Calculated properties

DFT (r2SCAN) run on SnCu₅Th (Pnma) finished: n(Th 6d) per atom summed over filled states = 3.2, DOS-weighted average of E − E_F over occupied Th 6d states = -3.19 eV, n(Th 5f) per atom summed over filled states = 0.6, DOS-weighted average of E − E_F over occupied Th 5f states = -2.28 eV, n(Cu 3d) per atom summed over filled states = 9.7, DOS-weighted average of E − E_F over occupied Cu 3d states = -3.38 eV
DFT (r2SCAN) run on Ir₇Ru₄Ni (P1̄) finished: closest Ir–Ir contact distance = 2.64 Å, Ru–Ir nearest-neighbor distance = 2.64 Å, Ni–Ir nearest-neighbor distance = 2.67 Å
DFT (r2SCAN) run on AlCrKH₆ (P6̄m2) finished: electron effective mass = 0.57 m_0
DFT (r2SCAN) run on Au₅Pd₃ (Cmmm) finished: cell volume per atom = 16 A^3/atom